r2SCAN+rVV10 predicts that one adsorbed Si atom on an Ag(111) substrate (remark: not checked against measurements) has an adsorption energy from the free atom (negative if bound) of -3.266 eV.
r2SCAN gives As incorporated on the O sublattice (AsO) in bixbyite indium sesquioxide (space group Ia$\bar{3}$) (charge state +1) (remark: such values missed their lab check, which had only other elements) an initial-state In 3d binding-energy shift from the perfect crystal (one atom 2.4 Å from the defect's centre) of 0.71 eV, an initial-state In 3d binding-energy shift from the perfect crystal (one atom 2.6 Å from the defect's centre, the lower in value of 2 sorts there) of 0.38 eV, an initial-state In 3d binding-energy shift from the perfect crystal (one atom 2.6 Å from the defect's centre, the higher in value of 2 sorts there) of 0.47 eV, an initial-state In 3d binding-energy shift from the perfect crystal (one atom 3.2 Å from the defect's centre) of 0.81 eV, an initial-state In 3d binding-energy shift from the perfect crystal (one atom 3.3 Å from the defect's centre) of 0.40 eV and an initial-state In 3d binding-energy shift from the perfect crystal (one atom 3.4 Å from the defect's centre) of 0.32 eV.
HSE06 gives substitutional Al on the Ga site plus added F near the a-SiO$_{2}$/a-InGaZnO$_{4}$ heterointerface (interface model 2) (distance from interface 1 into the amorphous InGaZnO$_{4}$: 6.4 Å) (remark: one site in one model; includes a wider rearrangement of the stack; an unsure charge correction; its depth differs with its charge; not checked against measurements) a binding energy (positive if bound) relative to interstitial F 7.0 Å into the amorphous InGaZnO4 (Fermi level at the VBM of amorphous InGaZnO4) of 1.27 eV.
HSE06 gives Sn incorporated on the Al sublattice (SnAl) in wurtzite aluminum nitride (overall spin moment 1 μB when the defect charge is 0, 0 μB when it is -1) (remark: one charge is never the lowest (negative U); such values missed their lab check) a relaxation energy (charge 0, from the geometry of charge -1) of 1.27 eV and a relaxation energy (charge -1, from the geometry of charge 0) of 1.35 eV.
HSE06 gives Ni in an interstitial position (Ni$_{\mathrm{i}}$) in diamond cubic silicon (space group Fd$\bar{3}$m) (in the lowest-lying minimum on its diffusion path) (remark: a rival form or path lies close; the same calculation in r2SCAN missed its lab check) a relaxation volume (charge 0) of 4.7 Å³.
B2GP-PLYP-D3(BJ)//ωB97X-D3(BJ) gives the gas-phase dissociative ionization e⁻ + WO2(NMe2) → WO2 + NMe2⁺ + 2 e⁻ (remark: not checked against measurements; a ground state's spin is unsure; the ion is taken intact, though it has a lower isomer) a thermochemical threshold energy at 0 K of 13.25 eV.
ωB97M-V//ωB97X-D3(BJ) gives the pre-reaction complex for the gas-phase abstraction reaction MoO$_{2}$I$_{2}$ + CH$_{3}$ → MoO$_{2}$I + CH$_{3}$I (doublet state) (remark: not checked against measurements) an enthalpy at 298 K relative to the separated reactants of -17.0 kJ/mol.
HISS predicts that interstitial molecular O$_{2}$ in amorphous indium zinc oxide (In:Zn = 5:1) (at a site beside a void where it rests at charge 0 as a triplet O2 molecule, with O bonded to In at 2.64 Å, and O bonded to In at 2.47 Å) (remark: a learned potential made the glass; not checked against measurements, and a related check on crystals missed; one site in one model) has a transition level below conduction band (0/-1) of 1.11 eV.
LAK on r2SCAN geometries gives an O vacancy (charge +1; the missing O was bonded to 1 Ga and 2 Zn; nearest metals Ga at 1.8 Å, Zn at 2.1 Å, Zn at 2.1 Å, Zn at 3.2 Å and Zn at 3.5 Å) in amorphous InGaZnO$_{4}$ generated with a cooling rate of 3 K/ps (remark: not checked against measurements; a learned potential made the glass; this form is never the stable one in HSE06) a standard deviation of the whole ESR pattern from In, Ga and H hyperfine splittings of 93.8 mT, a standard deviation of the whole ESR pattern from In, Ga and H hyperfine splittings (without the nucleus that adds most) of 9.1 mT and a participation ratio of the spin (as a share of a cell of about 170 atoms) of 0.035.
HSE06 predicts that a vacancy–La defect pair (VO–LaHf) in m-hafnium dioxide (charge +2, spin 1/2, on the O site with 3 Hf at a mean 2.08 Å, about C1 symmetry, nucleus: Hf with 6 O at 1.98 to 2.13 Å, 2.13 Å from the atom with the most spin) has a net spin on the atom (in its Voronoi cell) of -0.023 electrons, a net s spin on the atom (in its PAW sphere) of -0.001 electrons, a net p spin on the atom (in its PAW sphere) of -0.001 electrons and a net d spin on the atom (in its PAW sphere) of -0.023 electrons.
r2SCAN+rVV10 gives adsorbed MoCl$_{5}$ on TMS-capped α-cristobalite SiO$_{2}$(101), 2.4 O-TMS/nm² and 2.4 OH/nm² (non-dissociative adsorption, θ = 0.61 nm⁻²) (remark: distant slab atoms move, so it may depend on the cell's size; one of several forms of this termination) a shortest bond from adsorbate Mo to surface O of 2.30 Å, a shortest hydrogen bond (O-H···Cl, from the surface's H to the acceptor) of 2.48 Å and a largest change in Mo-Cl bond length on adsorption of 0.047 Å.
r2SCAN+rVV10 predicts that halite-type Al$_{0.67}$Sc$_{0.33}$N with gallium replacing 16.7% of the host cations (zero pressure, one Al$_{24}$Sc$_{16}$Ga$_{8}$N$_{48}$ SQS) has a mean Bader charge of Al of 2.52 e, a mean Bader charge of Sc of 1.90 e, a mean Bader charge of Ga of 1.71 e and a mean Bader charge of N of -2.18 e.
LC-ωPBE-D3(BJ)/SMD//B3LYP-D4 gives the aqueous cleavage of the Zn-O bond of Zn(OH)(H2O)2-OSn(OH)3 (a cluster model of an oxide of In, Ga, Zn or Sn, such as IGZO or ITO) by F⁻ (3 further explicit waters, etchant at 1 mol/L, a path on which the metal first binds the new group) (remark: this method missed its lab check; includes the metal's uptake of water; the metal may hold too few waters; forms with a further bridge, which can be much lower, were left out) a Gibbs energy of the reactant complex relative to the separated reactants (25 °C) of -62.2 kJ/mol, a Gibbs energy of the first transition state relative to the separated reactants (Zn-F forms, 25 °C) of -35.6 kJ/mol, a Gibbs energy of the intermediate relative to the separated reactants (with the bond whole and a new group other than water on the metal, 25 °C) of -88.4 kJ/mol, a Gibbs energy of the second transition state relative to the separated reactants (Zn-O breaks, 25 °C) of -50.8 kJ/mol and a Gibbs energy of the product complex relative to the separated reactants (25 °C) of -73.2 kJ/mol.
PBEsol (partly with r2SCAN force constants) + T-matrix predicts that Fe incorporated on the C sublattice (FeC) in 3C-silicon carbide (space group F$\bar{4}$3m) (charge-neutral defect, Fe relaxed from the lattice site to an interstitial-like position next to a vacancy) (remark: not checked against measurements; from a small supercell, whose images affect the defect strongly; rough, as a distortion around the defect is nearly unstable) has a resonant phonon-scattering frequency of 2.5 THz.
CCSD(T)//ωB97X-D3(BJ) gives electron-impact ion-pair formation from gas-phase CF$_{3}$CHO giving CF$_{3}$CO⁺ and H⁻ (parent molecule: trifluoroacetaldehyde) (remark: not checked against measurements) a thermochemical threshold energy at 0 K of 11.75 eV.
RPBE//rev-vdW-DF2 predicts that an atomic N adlayer on the Sc/Si-terminated ScSi(010) surface (c < a < b) (A = 1.16 nm²) (remark: not checked against measurements; lies above a mixture of thinner and denser layers in rev-vdW-DF2) has a mean formation energy per adsorbate (3.4 per nm², against N2(g)) of -0.70 eV and a mean formation energy per adsorbate (5.2 per nm², against N2(g)) of -0.71 eV.
rev-vdW-DF2 predicts that an ordered monolayer of the carboxylic acid C12H24O2 (R-COOH → RCOO* + ½ H2, R = undecyl) on (110) face of bare tungsten (remark: not checked against measurements; a small difference, which magnifies errors; at one density or more, a carboxylate has bent over, and binds through its carbon too) has a reaction energy per added molecule (on going from 3.54 to 4.04 per nm², negative if favourable) of -1.5 eV.
rev-vdW-DF2 gives CH3F adsorbed on N-terminated ε-TaN(10-11) a zero-point energy change on adsorption of 0.04 eV, a net Bader charge on the adsorbate of -0.02 e, a work function change on adsorption (one adsorbate per 1.12 nm²) of -0.64 eV and a highest harmonic wavenumber of the adsorbate of 3093 cm-1.
r2SCAN+rVV10 gives the reaction O(surface) + F2(g) → 2 F(surface) + 1/2 O2(g) on rearranged form of fluorinated monoclinic ZrO2(-111), with F, after replacing 3.0 O per nm² by 2 F each (1.33 nm² cell) (remark: not checked against measurements; a rebuilt layer, which a real surface needn't reach) a mean reaction energy (from zero up to this coverage) of -4.51 eV.
r2SCAN+rVV10 predicts that CF$_{2}$ on Cl-terminated Si$_{0.5}$Ge$_{0.5}$(100)-(2×1), with one Cl per dimer atom (non-dissociative adsorption, θ = 0.82 nm⁻²) (remark: not checked against measurements; one random arrangement of the alloy; at best metastable, as a reacted form is lower in r2SCAN+rVV10) has an adsorption energy (negative if bound) of -0.16 eV.
PBEsol gives the interfacial hydrogen interstitial in coincidence-matched CoSi$_{2}$(111)/3C-SiC(111) with Si termination on both slabs (1 solute per 1.10 nm², 9:13 surface unit cell match, twist angle 13.9°, SiC strain 1.5% and 1.5%) (remark: the same calculation in r2SCAN missed its lab check; an idealized interface, with no sites tried inside the SiC; includes a transfer of charge that parted faces wouldn't have) a Rice-Wang change in the work of separation per solute atom (negative if embrittling) (solute on the SiC fracture surface) of -1.42 eV.
HSE06 (relaxed in HSE06) predicts that the Cl dopant at the O site of amorphous In-Zn-O with cation ratio In:Zn = 2:1 (O site, host d(O–In) = 2.10, 2.18, 2.26, 2.26 Å, E$_{F}$ = E$_{CBM}$, μ = ½E(Cl$_{2}$) and ½E(O$_{2}$)) (remark: a learned potential made the glass; not checked against measurements; one site in one model) has a formation energy (charge +1) of 0.84 eV.
r2SCAN+rVV10 gives Er:Hf$_{0.5}$Zr$_{0.5}$O$_{2}$ in the antipolar Pbca phase, 6.25 cation% Er, with compensating V_O on 1.56% of O sites (zero pressure, one Hf$_{15}$Zr$_{15}$Er$_{2}$O$_{63}$ SQS) a volume per cation site of 33.61 Å³.
rev-vdW-DF2 predicts that an ordered monolayer of the sulfonic acid C4H10O3S (R-SO3H → RSO3* + H*, R = butyl, H* on a surface anion) on bare anatase TiO2(101) (2.58 molecules per nm², 1 per cell) (remark: this kind of calculation missed its lab check; such changes were mostly too negative) has a change in work function on coating (the step in the vacuum level, with no band bending) of -0.19 eV.